Calculated properties

Compound; Case; Functional; Remark; Result
the reaction Rh(EtCp)(CO)2* → Rh(cyclo[C(CHCH3)CHCHCHCH])(CO)2* + H* on Rh(111) precovered with 10.2 O per nm²; 1.57 nm² cell; harmonic transition-state theory on RPBE//rev-vdW-DF2; "the barrier may be far too high, as the path may not begin at the reactant's lowest pose; may be too fast, as any rise to the separated fragments isn't counted"; log₁₀ of the reaction probability per gas-surface collision at 300 °C, without blocking by the layer -22.9
surface reaction CO(ad) → C(ad) + O(ad) on Mo(110) with coadsorbed iodine at 6.2 atoms/nm²; 1.12 nm² of surface per periodic cell; harmonic transition-state theory on optB88-vdW//rev-vdW-DF2; "the same calculation in rev-vdW-DF2 missed its lab check on clean surfaces' barriers; the barrier may be too high, as the path starts above the reactants' lowest state; any barrier to entering the layer is left out"; log₁₀ of the reaction probability per gas-surface collision at 300 °C, without blocking by the layer -0.6
RuOF4* → RuOF3* + F* on Ru(0001) precovered with 15.7 Zn/nm²; 1.02 nm² of surface per periodic cell; harmonic transition-state theory on r2SCAN+rVV10//rev-vdW-DF2; "the same calculation in rev-vdW-DF2 missed its lab check on clean surfaces' barriers; the barrier may be far too high, as the path may not begin at the reactant's lowest pose; may be too fast, as any rise to the separated fragments isn't counted"; log10 of the reactive sticking coefficient at 300 °C 0.0
reaction Ir(cod)(Cp)* → Ir(cyclo[CCH2CH2CHCHCH2CH2CH])(Cp)* + H* on Ir(211) precovered with 7.7 NH per nm²; 1.82 nm² cell, cod: 1,5-cyclooctadiene; harmonic transition-state theory on optB88-vdW//rev-vdW-DF2; "the same calculation in rev-vdW-DF2 missed its lab check on clean surfaces' barriers; any barrier to entering the layer is left out; may be too fast, as any rise to the separated fragments isn't counted"; log₁₀ of the reaction probability per gas-surface collision at 300 °C, without blocking by the layer -3.4
the reaction Al(CH3CH(CH2)CH3)3* → Al(CH3CH(CH2)CH3)2* + CH3CH(CH2)CH3* on Al-terminated RuAl(100) precovered with 1.9 tmm per nm²; 1.61 nm² cell, tmm: trimethylenemethane; harmonic transition-state theory on rev-vdW-DF2; "this method missed its lab check on clean surfaces' barriers; any barrier to entering the layer is left out; may be too fast, as any rise to the separated fragments isn't counted"; log₁₀ of the reaction probability per gas-surface collision at 300 °C, without blocking by the layer -5.7
decomposition of SiCl4* to SiCl3* + Cl* over silicon-terminated Mo3Si(110) with preadsorbed bromine (7.4 atoms/nm²); 1.35 nm² of surface per periodic cell; harmonic transition-state theory on RPBE//rev-vdW-DF2; "the saddle has no imaginary mode on a rigid slab; the layer rearranges into a higher form than its reference, and a lower one may exist; a lower path may have been missed; may be too fast, as any rise to the separated fragments isn't counted"; log₁₀ of the reaction probability per gas-surface collision at 300 °C, without blocking by the layer -38.9